r2SCAN+D3(BJ)-ATM run on Cl6HfHg [R-3], +3% strain applied along the [0001] axis finished: total (electronic + ionic) dielectric constant = 19.9
GGA-PBEsol run on Ca2Mg4S5Te [C2/m] finished: total (electronic + ionic) dielectric constant = 16.8
GGA-PBEsol run on CsCl3 [R-3m] finished: total (electronic + ionic) dielectric constant = 8.9
GGA-PBEsol run on BaLa2Se5Zn [I4/mcm] (remark: doubtful) finished: total (electronic + ionic) dielectric constant = 22.6
r²SCAN run on AgAuBa2O4 [C2/m] (remark: doubtful) finished: total (electronic + ionic) dielectric constant = 16.8
r²SCAN run on MgS8Si2Zn3 [R-3m] (remark: doubtful) finished: total (electronic + ionic) dielectric constant = 18.2
r²SCAN run on MgS2Zn [I-42d] finished: total (electronic + ionic) dielectric constant = 7.3
r²SCAN run on Ac3LuO4Se2 [Cm] finished: total (electronic + ionic) dielectric constant = 15.4
r²SCAN run on orthorhombic perovskite O3SrZr [Pnma], +2% biaxial (001) strain at constant perpendicular cell length finished: total (electronic + ionic) dielectric constant = 49.5 [experiment: unstrained O3SrZr (perovskite, Pnma): static permittivity = 30 (ceramic)]
GGA-PBEsol run on CdMgSSe4TeZn4 [P1] finished: total (electronic + ionic) dielectric constant = 9.8
r2SCAN+D3(BJ)-ATM run on N3Na [I4/mcm] finished: total (electronic + ionic) dielectric constant = 6.8 [experiment: N3Na (R-3m): static permittivity = 6.4]
GGA-PBEsol run on InN4Sc2Y [R3m] finished: total (electronic + ionic) dielectric constant = 50.2